formula, space group, system, expt., method, result
Sr3Mg4Y, P4/mmm, "Sr_i⁰ defect, 32-atom cell, from the pure elements", -, PET-OMat-S (machine-learned potential), ΔE_f 2.3 eV
BiSbSSe2, Pm, -, -, PET-OMat-S+D3(BJ) (machine-learned potential), modulus of rigidity (Hill average) 18.01 GPa; Young's modulus (Voigt–Reuss–Hill average) 46.25 GPa; frequency of the highest optical mode at Γ in the computed cell 247.6 cm⁻¹; mixing energy relative to Sb2SSe2 and Bi2SSe2 in the R3m structure -1.329 meV per atom; Voigt-Reuss-Hill Poisson ratio ν_VRH 0.284
Mo2AlC, R3m, "Mn_Mo defect (site 2 of 2), 1 in 14", -, PBEsol, mean density of states in a window of roughly ±0.4 eV centred on E_F 0.588 states/eV per atom; spin polarisation of the electronic states near the Fermi level 1.86 %; M_tot per cell 1.937 Bohr magnetons; maximum site-projected spin moment 1.809 Bohr magnetons
Pd5Ag (010) surface, Cmmm, 5.9 Å film, -, PBEsol, work function φ 5.2 eV
Zr8CuNiGa2, P422, -, -, LDA, ΔE_f -0.4 eV per atom
PbSn2Se2Te (11-20) surface, P3m1, 6.5 Å film, -, HSE06, average nearest-neighbor distance 2.746 Å; z_max − z_min of the slab's atomic positions 4.497 Å; closest atom–atom distance 2.523 Å
TaVP2O10, P4mm, -, -, MACE-MPA-0 (machine-learned potential), B_0 83 GPa
Al3BP4, Cm, -, -, PET-MAD-S 1.6 (machine-learned potential), Debye temperature Θ_D from the average sound velocity 628.7 K
Sc4BBi2, I4/mmm, "Sb_Bi defect, 1 in 10", -, PBEsol, ΔE_sub -0.4 eV
TiNbGe, P4/nmm, "Mg_Ti defect, 1 in 8", -, r2SCAN, ΔE_sub 1.7 eV
MnPd3Al4, P4/mmm, -, -, r2SCAN+SOC, calculated E_g 0.0 eV
HgTl2F2, I4/mmm, "Hg_Tl⁰ defect, 25-atom cell, from the pure elements", -, r2SCAN+SOC, ΔE_f 1.6 eV
NbW3Se5Te3, P1, "Cl substituting for Se (site 5 of 5), 1 in 10", -, r2SCAN+rVV10, mean density of states in a window of roughly ±0.4 eV centred on E_F 0.332 states/eV per atom
CsKCdSn, Amm2, "Cs_i⁰ defect, 32-atom cell, from the pure elements", -, PET-MAD-S 1.6 (machine-learned potential), ΔE_f 0.5 eV
KAg3ZrSe4, P-43m, -, -, MS-PBEl, volume per atom 31 Å³ per atom
Mg2SiO4 (010) surface, Fddd, 9.3 Å film, "bulk Mg2SiO4 (forsterite, Pnma): band gap 8.7 eV (300 K, normal-incidence specular reflectance)", HSE06, "calculated direct gap E_g,dir 5.507 eV"